Compound, Functional, Minimum adsorbate–surface O–Ir distance [angstrom], Minimum adsorbate–surface C–Ir distance [angstrom], d(O–C) in the adsorbate [angstrom], Longest carbon-carbon bond length in the adsorbate [angstrom]
cyclo-CH(O)CH2CH2CHCHCH2CH2CH adsorption structure on Ir(211), rev-vdW-DF2, 1.93, 2.14, 1.43, 1.54